Calculated properties

SrFe2Bi2 [Pm] / PBE / magnetic moment per atom 0.00 μ_B/atom